## the reaction SiClI3* → SiClI2* + I* on Si-terminated hexagonal MoSi2(10-11)
rev-vdW-DF2 results
remark: the saddle has no imaginary mode on a rigid slab
Si-I bond length in the transition state (breaking bond): 2.60 Å
transition-state net Bader charge of the adsorbate: -0.13 e
zero-point energy correction to the forward activation energy: -0.01 eV

## loss of one I atom from adsorbed SiHI to the surface, forming SiH* and I*, on Si-terminated TiSi$_{2}$ (C54) (111)
rev-vdW-DF2 results
Si-I bond length in the transition state (breaking bond): 3.38 Å
imaginary frequency of the transition state (magnitude, rigid slab): 49 cm^-1
transition-state net Bader charge of the adsorbate: -0.49 e
zero-point energy correction to the forward activation energy: -0.03 eV

## SiCl$_{2}$I* -> SiCl$_{2}$* + I* on RhSi(011) with the MnP structure, Si-terminated, in the b < a < c setting
rev-vdW-DF2 results
Si-I bond length in the transition state (breaking bond): 2.84 Å
imaginary frequency of the transition state (magnitude, rigid slab): 9 cm^-1
transition-state net Bader charge of the adsorbate: -0.12 e
zero-point energy correction to the forward activation energy: -0.01 eV

## the reaction SiI* + H* → HI* + Si* on Si-terminated TaSi2(10-12)
rev-vdW-DF2 results
remark: the saddle is mainly another motion than the bond's breaking
Si-I bond length in the transition state (breaking bond): 4.36 Å
I-H separation at the saddle point for the nascent bond: 1.65 Å
imaginary frequency of the transition state (magnitude, rigid slab): 202 cm^-1
transition-state net Bader charge of the adsorbate: -0.16 e
zero-point energy correction to the forward activation energy: -0.07 eV

## SiClI$_{2}$* → SiClI* + I* on Ni/Si-terminated NiSi(111)
rev-vdW-DF2 results
Si-I bond length in the transition state (breaking bond): 3.26 Å
imaginary frequency of the transition state (magnitude, rigid slab): 65 cm^-1
transition-state net Bader charge of the adsorbate: -0.23 e
zero-point energy correction to the forward activation energy: -0.01 eV

## bond scission in adsorbed SiIOC(CH$_{3}$)(CHC(CH$_{3}$)(O)) yielding the adsorbates SiOC(CH$_{3}$)(CHC(CH$_{3}$)(O)) and I on the Si-terminated (011) facet of PtSi (cell edges b < a < c)
rev-vdW-DF2 results
Si-I bond length in the transition state (breaking bond): 2.73 Å
imaginary frequency of the transition state (magnitude, rigid slab): 47 cm^-1
transition-state net Bader charge of the adsorbate: -1.17 e
zero-point energy correction to the forward activation energy: -0.02 eV

## elementary step SiI$_{3}$N(C(CH$_{3}$)(NCH(CH$_{3}$)$_{2}$))(CH(CH$_{3}$)$_{2}$)* → SiI$_{2}$N(C(CH$_{3}$)(NCH(CH$_{3}$)$_{2}$))(CH(CH$_{3}$)$_{2}$)* + I* over NiSi$_{2}$(111) with Si termination
rev-vdW-DF2 results
remark: the barrier may be too low, as DFT didn't follow the whole path
Si-I bond length in the transition state (breaking bond): 2.82 Å
imaginary frequency of the transition state (magnitude, rigid slab): 52 cm^-1
transition-state net Bader charge of the adsorbate: -0.30 e
zero-point energy correction to the forward activation energy: -0.04 eV

## the reaction SiI* → I* + Si* on Co/Si-terminated CoSi(100)
rev-vdW-DF2 results
Si-I bond length in the transition state (breaking bond): 4.33 Å
imaginary frequency of the transition state (magnitude, rigid slab): 27 cm^-1
transition-state net Bader charge of the adsorbate: -0.14 e
zero-point energy correction to the forward activation energy: 0.00 eV

## I atom transfer from adsorbed SiClI$_{2}$ to the Si-terminated Mo$_{3}$Si(110) surface, leaving SiClI*
rev-vdW-DF2 results
Si-I bond length in the transition state (breaking bond): 3.36 Å
imaginary frequency of the transition state (magnitude, rigid slab): 64 cm^-1
transition-state net Bader charge of the adsorbate: -0.44 e
zero-point energy correction to the forward activation energy: -0.01 eV

## I atom transfer from adsorbed SiF$_{2}$I$_{2}$ to the Si-terminated CoSi$_{2}$(111) surface, leaving SiF$_{2}$I*
rev-vdW-DF2 results
Si-I bond length in the transition state (breaking bond): 2.67 Å
imaginary frequency of the transition state (magnitude, rigid slab): 67 cm^-1
transition-state net Bader charge of the adsorbate: -0.06 e
zero-point energy correction to the forward activation energy: -0.02 eV

## the reaction SiHI2* → SiHI* + I* on Ru/Si-terminated CsCl-type RuSi(110)
rev-vdW-DF2 results
Si-I bond length in the transition state (breaking bond): 3.58 Å
imaginary frequency of the transition state (magnitude, rigid slab): 37 cm^-1
transition-state net Bader charge of the adsorbate: 0.06 e
zero-point energy correction to the forward activation energy: -0.02 eV

## SiHI* → SiH* + I* step on the Ni-terminated δ-Ni$_{2}$Si(100) slab (axes b < a < c)
rev-vdW-DF2 results
Si-I bond length in the transition state (breaking bond): 4.03 Å
imaginary frequency of the transition state (magnitude, rigid slab): 29 cm^-1
transition-state net Bader charge of the adsorbate: 0.02 e
zero-point energy correction to the forward activation energy: -0.03 eV